Simulation summary

formula; case; theory; remark; result
a-InGaZnO₄ at a low density of 4.75 g/cm³; "Zn atom (neighbours O at 1.92, 1.97 and 2.03 Å; nearest metal Ga at 2.87 Å; 3.82 Å from the defect) at an O vacancy holding one H (charge 0; as H on metal; the missing O was bonded to 1 Ga and 3 Zn; nearest metals Ga at 1.6 Å, Zn at 1.8 Å, Zn at 2.2 Å, Zn at 3.7 Å and Zn at 3.8 Å)"; LAK on r2SCAN geometries; "a learned potential made the glass; this form is never the stable one in HSE06"; "atomic s spin population ρs in the PAW sphere 0.027 electrons; l = 1 projected spin population in the atom's PAW augmentation sphere 0.033 electrons; spin-up minus spin-down d occupation in the atom's PAW sphere 0.017 electrons"
amorphous oxide of Ga and Zn in the atomic ratio 2:1; "Ga atom (neighbours O at 1.86, 1.89 and 1.91 Å; nearest metal Zn at 2.80 Å; 2.72 Å from the defect) with the most spin in its sphere at an O vacancy holding one H (charge 0; as H on metal; the missing O was bonded to 2 Ga and 1 Zn; nearest metals Zn at 1.9 Å, Ga at 2.0 Å, Ga at 2.5 Å, Ga at 2.7 Å and Ga at 3.2 Å)"; HSE06 on r2SCAN geometries; "a learned potential made the glass; this form is never the stable one in HSE06"; "atomic s spin population ρs in the PAW sphere 0.168 electrons; l = 1 projected spin population in the atom's PAW augmentation sphere 0.111 electrons; spin-up minus spin-down d occupation in the atom's PAW sphere 0.010 electrons"
amorphous indium gallium zinc oxide with an atomic ratio of In:Ga:Zn = 1:3:6; "Zn atom (neighbours O at 1.87, 1.96, 2.01 and 2.08 Å; nearest metal Zn at 2.93 Å; 3.71 Å from the defect) at interstitial H (charge 0; as H on metal; nearest metals Zn at 1.7 Å, Zn at 1.7 Å, Zn at 2.8 Å, Zn at 3.0 Å and Zn at 3.1 Å)"; HSE06 on r2SCAN geometries; "a learned potential made the glass; the structure isn't a minimum in HSE06; this form is never the stable one in HSE06"; "atomic s spin population ρs in the PAW sphere -0.002 electrons; l = 1 projected spin population in the atom's PAW augmentation sphere -0.003 electrons; spin-up minus spin-down d occupation in the atom's PAW sphere 0.003 electrons"
amorphous indium gallium zinc oxide with an atomic ratio of In:Ga:Zn = 1:4:1; "Ga atom (neighbours O at 1.87, 1.94, 1.94, 1.97, 2.14 and 2.32 Å; nearest metal Ga at 2.90 Å; 4.03 Å from the defect) at interstitial H (charge 0; as a hydroxyl; nearest metals Ga at 2.1 Å, Ga at 2.4 Å, Zn at 2.4 Å, Ga at 2.6 Å and Ga at 3.3 Å)"; HSE06 on r2SCAN geometries; "a learned potential made the glass; it may ionize in a larger cell; this form is never the stable one in HSE06"; "atomic s spin population ρs in the PAW sphere 0.003 electrons; l = 1 projected spin population in the atom's PAW augmentation sphere 0.002 electrons; spin-up minus spin-down d occupation in the atom's PAW sphere 0.000 electrons"
amorphous In-Ga-Zn oxide (In:Ga:Zn = 1:3:2); "O atom (neighbours Ga at 1.82 Å (which has 3 O), Ga at 1.83 Å (4 O); 2.67 Å from the defect) at an O vacancy (charge +1; the missing O was bonded to 2 Ga and 1 Zn; nearest metals Ga at 1.6 Å, Ga at 1.9 Å, Zn at 2.1 Å, Zn at 3.8 Å and Ga at 3.8 Å)"; LAK on r2SCAN geometries; "a learned potential made the glass; this form is never the stable one in HSE06"; "atomic s spin population ρs in the PAW sphere 0.006 electrons; l = 1 projected spin population in the atom's PAW augmentation sphere 0.078 electrons"
amorphous In-Ga-Zn oxide (In:Ga:Zn = 1:2:1); "Ga atom (neighbours O at 1.83, 1.84, 1.89 and 1.92 Å; nearest metal Ga at 2.73 Å; 2.02 Å from the defect) at an O vacancy (charge +1; the missing O was bonded to 1 In and 2 Ga; nearest metals In at 1.7 Å, Ga at 2.0 Å, Ga at 2.0 Å, Ga at 3.6 Å and Ga at 3.8 Å)"; LAK on r2SCAN geometries; "a learned potential made the glass; this form is never the stable one in HSE06"; "atomic s spin population ρs in the PAW sphere 0.001 electrons; l = 1 projected spin population in the atom's PAW augmentation sphere 0.003 electrons; spin-up minus spin-down d occupation in the atom's PAW sphere 0.007 electrons"
amorphous Ga-Zn oxide (Ga:Zn = 5:1); "O atom (neighbours Ga at 1.88 Å (which has 4 O), Ga at 1.92 Å (3 O), Ga at 1.92 Å (5 O); 2.74 Å from the defect) at an O vacancy (charge +1; the missing O was bonded to 2 Ga and 1 Zn; nearest metals Ga at 1.6 Å, Zn at 2.0 Å, Ga at 2.5 Å, Ga at 2.8 Å and Ga at 3.2 Å)"; HSE06 on r2SCAN geometries; "a learned potential made the glass; this form is never the stable one in HSE06"; "atomic s spin population ρs in the PAW sphere 0.009 electrons; l = 1 projected spin population in the atom's PAW augmentation sphere 0.050 electrons"
amorphous oxide of Ga and Zn in the atomic ratio 1:2; "Zn atom (neighbours O at 1.82, 1.93 and 2.05 Å; nearest metal Zn at 2.51 Å; 2.3 Å from the defect) at an O vacancy (charge +1; the missing O was bonded to 1 Ga and 3 Zn; nearest metals Zn at 2.0 Å, Zn at 2.1 Å, Zn at 2.3 Å, Zn at 3.0 Å and Ga at 3.0 Å)"; LAK on r2SCAN geometries; "a learned potential made the glass; this form is never the stable one in HSE06"; "atomic s spin population ρs in the PAW sphere 0.019 electrons; l = 1 projected spin population in the atom's PAW augmentation sphere 0.039 electrons; spin-up minus spin-down d occupation in the atom's PAW sphere 0.016 electrons"
amorphous indium gallium zinc oxide with an atomic ratio of In:Ga:Zn = 1:1:2; "Zn atom (neighbours O at 1.90 and 1.95 Å; nearest metal Ga at 2.82 Å; 1.78 Å from the defect) at an O vacancy holding one H (charge 0; as H on metal; the missing O was bonded to 1 Ga and 3 Zn; nearest metals Zn at 1.8 Å, Ga at 1.8 Å, Zn at 2.9 Å, Zn at 3.4 Å and Zn at 3.4 Å)"; HSE06 on r2SCAN geometries; "a learned potential made the glass; this form is never the stable one in HSE06"; "atomic s spin population ρs in the PAW sphere 0.063 electrons; l = 1 projected spin population in the atom's PAW augmentation sphere 0.057 electrons; spin-up minus spin-down d occupation in the atom's PAW sphere 0.014 electrons"
amorphous oxide of In and Zn in the atomic ratio 5:1; "O atom (neighbours Zn at 1.94 Å (which has 4 O), Zn at 2.14 Å (5 O), In at 2.16 Å (6 O), In at 2.17 Å (4 O); 3.04 Å from the defect) at an O vacancy (charge +1; the missing O was bonded to 4 In; nearest metals In at 1.9 Å, In at 2.1 Å, In at 2.4 Å, In at 2.9 Å and In at 3.7 Å)"; r²SCAN; "a learned potential made the glass; it may ionize in a larger cell; this form is never the stable one in HSE06"; "atomic s spin population ρs in the PAW sphere 0.005 electrons; l = 1 projected spin population in the atom's PAW augmentation sphere 0.051 electrons"
amorphous In-Ga-Zn oxide (In:Ga:Zn = 2:1:2); "In atom (neighbours O at 2.04, 2.14, 2.14, 2.27 and 2.29 Å; nearest metal In at 3.28 Å; 2.6 Å from the defect) at an O vacancy (charge +1; the missing O was bonded to 2 In, 1 Ga and 1 Zn; nearest metals Zn at 1.9 Å, In at 2.2 Å, Ga at 2.4 Å, In at 2.6 Å and Zn at 3.1 Å)"; HSE06 on r2SCAN geometries; "a learned potential made the glass; it may ionize in a larger cell; this form is never the stable one in HSE06"; "atomic s spin population ρs in the PAW sphere 0.010 electrons; l = 1 projected spin population in the atom's PAW augmentation sphere 0.004 electrons; spin-up minus spin-down d occupation in the atom's PAW sphere 0.002 electrons"
amorphous indium gallium zinc oxide with an atomic ratio of In:Ga:Zn = 3:1:2; "Zn atom (neighbours O at 1.94, 2.10, 2.10, 2.11 and 2.19 Å; H at 1.89 Å; nearest metal Zn at 2.84 Å; 1.89 Å from the defect) at interstitial H (charge 0; as H on metal; nearest metals Zn at 1.7 Å, Zn at 1.9 Å, Zn at 2.7 Å, In at 3.0 Å and Zn at 3.1 Å)"; r²SCAN; "a learned potential made the glass; the structure isn't a minimum in HSE06; this form is never the stable one in HSE06"; "atomic s spin population ρs in the PAW sphere -0.004 electrons; l = 1 projected spin population in the atom's PAW augmentation sphere 0.001 electrons; spin-up minus spin-down d occupation in the atom's PAW sphere 0.033 electrons"
amorphous Ga-Zn oxide (Ga:Zn = 1:1); "Ga atom (neighbours O at 1.83, 1.93, 1.98, 2.13 and 2.16 Å; nearest metal Ga at 2.99 Å; 3.9 Å from the defect) at an O vacancy (charge +1; the missing O was bonded to 2 Ga and 2 Zn; nearest metals Ga at 1.8 Å, Ga at 1.8 Å, Zn at 2.3 Å, Zn at 2.4 Å and Zn at 3.5 Å)"; r²SCAN; "a learned potential made the glass; this form is never the stable one in HSE06"; "atomic s spin population ρs in the PAW sphere 0.006 electrons; l = 1 projected spin population in the atom's PAW augmentation sphere 0.004 electrons; spin-up minus spin-down d occupation in the atom's PAW sphere 0.000 electrons"
Ga₂O₃ (amorphous); "O atom (neighbours Ga at 1.86 Å (which has 5 O), Ga at 1.86 Å (5 O), Ga at 1.90 Å (5 O); H at 2.23 Å; 2.23 Å from the defect) at interstitial H (charge 0; as unbonded H; nearest metals Ga at 2.4 Å, Ga at 2.7 Å, Ga at 2.8 Å, Ga at 2.9 Å and Ga at 3.0 Å)"; LAK on r2SCAN geometries; "a learned potential made the glass; this form is never the stable one in HSE06"; "atomic s spin population ρs in the PAW sphere 0.006 electrons; l = 1 projected spin population in the atom's PAW augmentation sphere 0.060 electrons"
amorphous oxide of In and Ga in the atomic ratio 2:1; "In atom (neighbours O at 2.02, 2.07, 2.09, 2.13 and 2.21 Å; nearest metal In at 3.08 Å; 5.3 Å from the defect) at an O vacancy (charge +1; the missing O was bonded to 2 In and 2 Ga; nearest metals Ga at 1.8 Å, Ga at 1.9 Å, In at 2.6 Å, In at 2.9 Å and Ga at 3.4 Å)"; r²SCAN; "a learned potential made the glass; this form is never the stable one in HSE06"; "atomic s spin population ρs in the PAW sphere 0.002 electrons; l = 1 projected spin population in the atom's PAW augmentation sphere 0.003 electrons; spin-up minus spin-down d occupation in the atom's PAW sphere 0.001 electrons"
amorphous oxide of In and Ga in the atomic ratio 1:2; "In atom (neighbours O at 2.12, 2.13, 2.15, 2.16 and 2.22 Å; nearest metal Ga at 3.15 Å; 4.81 Å from the defect) at an O vacancy (charge +1; the missing O was bonded to 2 Ga; nearest metals Ga at 1.7 Å, Ga at 1.9 Å, Ga at 2.6 Å, In at 3.3 Å and In at 3.6 Å)"; HSE06 on r2SCAN geometries; "a learned potential made the glass; this form is never the stable one in HSE06"; "atomic s spin population ρs in the PAW sphere 0.004 electrons; l = 1 projected spin population in the atom's PAW augmentation sphere 0.004 electrons; spin-up minus spin-down d occupation in the atom's PAW sphere 0.002 electrons"